clean Pt(111) surface, one impact of a neutral 6.8 eV Xe atom, incident at 45° from the normal, on a line that passes 1.63 Å from Pt at the top and 1.95 Å from Pt at the top, slab at 0 K / r2SCAN molecular dynamics (remark: not checked against measurements; one trajectory, not a mean) / kinetic energy of the scattered Xe 3.76 eV / reflected Xe energy as a percentage of its incident energy 55.3 % / polar exit angle θ$_f$ of scattered Xe, measured from the normal 53 ° / deflection angle of the reflected Xe from its incoming direction 82 °